DFT results

monoclinic HfO2 (space group P21/c), N on O's site next to Ta on Hf's site, charge 0, at a 4-fold site of O, C1 symmetry / RPBE at r2SCAN's lattice / N–Ta bond length at the defect 1.980 Å